| Compound | Symmetry | System | Theory | Remark | Result |
|---|---|---|---|---|---|
| trigonal Ba3Bi2FeO9 | P-3m1 | +4.5% shear strain between [11-20] and [1-100] | r²SCAN | without LO-TO splitting | highest optical phonon frequency at Γ 558 cm^-1 |
| monoclinic Se3Sn2TeZn2 | Cm | - | DFT-LDA | - | enthalpy of formation -0.4 eV atom⁻¹ |
| orthorhombic AgSnSr | Imm2 | - | HSEsol | - | computed VBM–CBM gap 0.0 eV |
| cubic AlCl6La | Fm-3m | - | r²SCAN | - | enthalpy of formation -2.1 eV atom⁻¹ |
| orthorhombic Al2Cd3GaIr6 | Cmmm | - | MS-B86bl | doubtful: it includes the strain energy of another functional's geometry | E_mix (ref. Ir2CdAl and Ir2CdGa, both P4/mmm) 0.385 meV atom⁻¹ |
| orthorhombic CdHg2Te3 | Cmc21 | - | r²SCAN | - | density ρ 6.999 g/cm^3; avg. NN distance rNN 2.840 Å; a-axis length 13.91 Å; length of lattice vector b 8.031 Å; unit-cell edge length c 7.617 Å; average distance from Cd to its 4 nearest neighbors 2.840 Å |
| tetragonal Hf5Pd3 | P4/mmm | - | r²SCAN-L | - | mean atomic volume 19 Å³/atom |
| SrZn4Si3 | P4/mmm | - | r²SCAN+SOC | - | DOS near EF (about ±0.2 eV) 0.213 states/eV per atom |